Simulation summary

Task: estimate the DFT-LDA result for NbMnFeAl in F-43m.
Answer: magnetic moment 0.22 μB/atom